DFT results

Calculations on a Hf atom (bonded to 6 O at 1.89 to 2.72 Å; 5.2 Å from the defect's centre; 2.2 Å into the amorphous HfO2 from the SiO2/HfO2 interface nearest the channel's lower face) at interstitial H (charge -1; 3.7 Å into the amorphous HfO2 from the SiO2/HfO2 interface nearest the channel's lower face) in a stack of HfO$_2$/SiO$_2$ bilayer on (110) silicon with r2SCAN ΔSCF on HSE06 geometries (remark: atoms' shifts narrowly missed their lab check; one small model of the interface; includes a wider rearrangement of the stack; a final state kept from drawing electrons into an empty level; the frozen core made Hf's shifts 21% too large in test molecules) yield a ΔBE(Hf 4f) vs. the interior mean of defect-free amorphous HfO$_2$ of -0.16 eV.

With PBEsol ΔSCF on r2SCAN geometries, we obtain for a Lu$_{Hf}$-V$_{O}$ pair in m-HfO$_2$ (charge +1, on the O site with 3 Hf at 2.04 to 2.14 Å, atom: Hf with 6 O at 2.02 to 2.15 Å, 2.3 Å from the defect) (remark: such values missed their lab check, which had only other elements; the frozen core may make Hf's shifts 10 to 20% too large) a Hf 4f core-level binding energy shift from the defect-free crystal of 0.41 eV.

With r2SCAN ΔSCF on HSE06 geometries, we obtain for a Hf atom (bonded to 7 O at 2.02 to 2.36 Å; 1.7 Å from the defect's centre; 0.6 Å into the amorphous HfO2 from the interface) at an O vacancy (charge +2; 0.5 Å into the amorphous HfO2 from the interface) in a stack of a-HfO$_2$/a-Al$_2$O$_3$ stack (remark: atoms' shifts narrowly missed their lab check; one small model of the interface; includes a wider rearrangement of the stack; atoms move off their sites; the frozen core made Hf's shifts 21% too large in test molecules) a ΔBE(Hf 4f) vs. the interior mean of defect-free amorphous HfO$_2$ of 0.75 eV.

With r2SCAN ΔSCF on HSE06 geometries, we obtain for a Hf atom (bonded to 8 O at 2.04 to 2.66 Å; 4.7 Å from the defect's centre; 0.7 Å into the orthorhombic Hf0.5Zr0.5O2 from the interface) at an O vacancy with added H (charge +3; 1.4 Å into the amorphous SiO2 from the interface) in a stack of interface model of orthorhombic Hf$_{0.5}$Zr$_{0.5}$O$_2$(100) on a-SiO$_2$ (remark: atoms' shifts narrowly missed their lab check; one small model of the interface; the alloy is an ordered stand-in; includes a wider rearrangement of the stack; atoms move off their sites; the passivant doesn't stay bonded at the defect; the frozen core made Hf's shifts 21% too large in test molecules) a XPS binding-energy shift of Hf 4f from the same atom's defect-free value of 1.09 eV.

With HSE06 ΔSCF on r2SCAN geometries, we obtain for a Hf$_{Zr}$-H$_{i}$ pair in baddeleyite (ZrO$_2$) (charge +1, atom: Hf with 7 O at 2.07 to 2.18 Å and 1 H at 2.35 Å, part of the defect) (remark: such values missed their lab check, which had only other elements; the frozen core may make Hf's shifts 10 to 20% too large) a Hf 4f XPS chemical shift vs. Hf on the Zr site (q = 0) of 0.33 eV.

With r2SCAN ΔSCF on HSE06+D3(BJ) geometries, we obtain for a Hf atom (bonded to 5 O at 2.03 to 2.13 Å; 2.0 Å from the defect's centre; 2.3 Å into the amorphous HfO2 from the interface) at an O vacancy (charge 0; 1.5 Å into the amorphous HfO2 from the interface) in a stack of monolayer WSe$_2$ capped with amorphous HfO$_2$ (remark: atoms' shifts narrowly missed their lab check; one small model of the interface; the frozen core made Hf's shifts 21% too large in test molecules) a XPS binding-energy shift of Hf 4f from the same atom's defect-free value of -0.51 eV.

Calculations on a Hf atom (bonded to 5 O at 1.99 to 2.15 Å; 2.0 Å from the defect's centre; 0.6 Å into the amorphous HfO2 from the interface) at an O vacancy (charge 0; 2.0 Å into the amorphous HfO2 from the interface) in a stack of a-HfO$_2$/a-InGa$_3$Zn$_2$O$_8$ stack with r2SCAN ΔSCF on HSE06 geometries (remark: atoms' shifts narrowly missed their lab check; one small model of the interface; this charge may be bound only by the small cell; the frozen core made Hf's shifts 21% too large in test molecules) yield a XPS binding-energy shift of Hf 4f from the same atom's defect-free value of -0.74 eV.

Calculations on a Hf$_{Al}$-N$_{i}$ pair in AlN (charge -2, atom: Hf with 5 N at 2.07 to 2.12 Å, part of the defect) with PBEsol ΔSCF on r2SCAN geometries (remark: such values missed their lab check, which had only other elements; the frozen core may make Hf's shifts 10 to 20% too large) yield a Hf 4f XPS chemical shift vs. Hf on the Al site (q = +1) of -2.28 eV.